| Formula | System | Theory | Transition level above valence band (+1/-1) [eV] | Transition level below conduction band (+1/-1) [eV] |
|---|---|---|---|---|
| triclinic bismuth niobate | Pb_Bi defect, 2i site at (0.27, 0.12, 0.63) | HSE06 hybrid DFT | 0.90 | 2.94 |